Calculated properties

PET-OMAD-S (machine-learned potential) run on PbSe₂ [I4/mcm], +0.75% uniaxial strain parallel to [100] finished: strain energy E_s = 0.194 meV per atom, uniaxial normal stress (compression negative) = 0.294 GPa